First-principles data

We ran r²SCAN on a substitutional cobalt impurity at the zinc site in wurtzite OZn (q = +1, spin state 2S = 4) and found that its off-center displacement of Co is 0.02 Å.